At the ωB97M-V/SMD//B3LYP-D4 with 12 explicit outer waters level, the aqueous deprotonation reaction [In(C6H6O7)(H2O)4]⁺ → [In(C6H5O7)(H2O)4] + H⁺ (ligand, in any protonation state: citrate) (remark: this method missed its lab check; the method's mean absolute error on like measurements is 1.6 log units) shows an acidity constant pK_a at 25 °C of 0.5 and a standard reaction free energy ΔG° at 25 °C of 2.9 kJ/mol.

According to ωB97M-V/C-PCM//B3LYP-D4 with no outer waters and a literature proton hydration energy, the aqueous equilibrium [Ru(C2H8N2)(H2O)4]³⁺ ⇌ [Ru(C2H8N2)(OH)(H2O)3]²⁺ + H⁺ (ligand, in any protonation state: ethylenediamine) (remark: the same calculation in ωB97M-V/SMD missed its lab check) has an acidity constant pK_a at 25 °C of -11.0.